1. bare Si(100) slab with p(2×2) dimer buckling, surface Si atom (bonded to 3 Si, and to Si of the adsorbate; 0.3 Å below the adsorbate-free surface's top heavy atom; one of 2 alike) beside intact adsorbed SiF2, surface coverage 0.85 nm⁻²: PBEsol ΔSCF on r²SCAN+rVV10 geometries (remark: its lab check passed, but had no case like this) Si 2p3/2 core-level binding energy (CLBE, from the surface's pre-adsorption vacuum level, aligned to one measured peak) 104.23 eV, Si 2p3/2 CLS relative to the substrate component -0.11 eV